{"formula": "Rh(211) with adsorbed CCHCHC(C)CHC", "xc": "rev-vdW-DF2", "d_min(C–Rh), adsorbate C to surface Rh [Å]": 1.90, "longest C–C bond in the adsorbed species [Å]": 1.45}